DFT results

[SevenNet-0 (machine-learned potential)] ordered Mg₀.₇₅Zn₀.₂₅Se₀.₆₂₅S₀.₁₂₅Te₀.₂₅ in Fmm2: V/N = 27 Å³/atom
[WC] (010) Pb₃S₂Se surface in P2₁/m, film thickness 8.4 Å (remark: doubtful: it includes the strain energy of another functional's geometry): surface energy σ = 0.5 J/m2
[PBEsol+DMFT] SrNiSiN in P4/nmm: largest paramagnetic-state d-shell local moment at long times = 0.007 μ_B, largest instantaneous d-electron local moment = 0.708 μ_B, m*/m_band = 1.014
[DFT-LDA] YAlN2 in Pna21, Pb substituting for Y, 1 in 8 (remark: doubtful: it includes the strain energy of another functional's geometry): substitution energy E_sub = 5.2 eV